DFT results

1. rhombohedral Li1 Sb1 Te2 (space group R-3m), (10-17) slab: r2SCAN+rVV10 surface energy γ 0.38 J m⁻²
2. tetragonal B1 N1 O3 Pt1 Sr4 (space group P4/nmm), (001) slab: DFT (LDA) surface energy γ 0.71 J m⁻²
3. NdSiC6 (space group P6/mmm), (0001) surface: r2SCAN+D4 surface energy γ 0.19 J m⁻²
4. Hf<sub>2</sub>SnN MAX phase (space group P6<sub>3</sub>/mmc), (10-13) slab: DFT (r2SCAN) surface energy γ 1.36 J m⁻²
5. orthorhombic Au4 Pd4 Pt1 Ta1 (space group Cmmm), (010) slab: DFT (r2SCAN) surface energy γ 0.87 J m⁻²
6. trigonal Cu1 Ge10 Mo1 Se4 Te8 (space group P3m1), (10-11) slab: r2SCAN+rVV10 surface energy γ 0.42 J m⁻²
7. TaNb (space group Cmmm), (130) surface: DFT (r2SCAN) surface energy γ 2.62 J m⁻²
8. GaAl3Ge2SbAs3 (space group R3m), (11-20) surface: DFT (r2SCAN) surface energy γ 0.79 J m⁻²
9. monoclinic Nb1 O5 Sb1 (space group Cc), (11-1) slab: DFT (r2SCAN) (remark: may be polar) surface energy γ 1.22 J m⁻²
10. trigonal As3 B14 P11 (space group P3m1), (10-10) slab: r2SCAN+rVV10 surface energy γ 1.67 J m⁻²
11. cubic Ru3 Ta1 (space group Pm-3m), (221) slab: DFT (r2SCAN) surface energy γ 2.78 J m⁻²
12. orthorhombic Li4 Se4 Ti1 (space group Pnma), (011) slab: r2SCAN+rVV10 surface energy γ 0.42 J m⁻²
13. hexagonal Al9 Co2 K1 (space group P6/mmm), (10-10) slab, ISPIN = 1: DFT (r2SCAN) surface energy γ 1.22 J m⁻²
14. ZnTa2O6 (space group Pbcn), (110) surface: DFT (r2SCAN) surface energy γ 1.08 J m⁻²
15. rhombohedral Gd3 O6 Y1 (space group R-3), (14-50) slab: DFT (r2SCAN) surface energy γ 1.38 J m⁻²
16. Zr3Ni2Si3 (space group Cmcm), (041) surface, no spin: DFT (r2SCAN) surface energy γ 2.12 J m⁻²